First-principles data

Task: estimate the r2SCAN result for Rb₂MoOCl₅ in I4mm, No. 107 (in the K₂MoOCl₅ lattice).
Answer: orientationally averaged effective hole mass (harmonic average) 2.280 mₑ and maximum spin magnetic moment on a single atom 0.876 μB

Task: estimate the PBEsol result for Ba₂Lu₂S₅ in Ima2, No. 46.
Answer: conduction-band effective mass 0.40 mₑ

Task: estimate the AM05 result for TiCrSb in Pnma, No. 62.
Answer: total magnetic moment per atom 0.00 μ_B/atom

Q: What does HSE06 give for MgLiCuGeSTe₃ in P1, No. 1?
A: The ΔH_f is -0.63 eV per atom.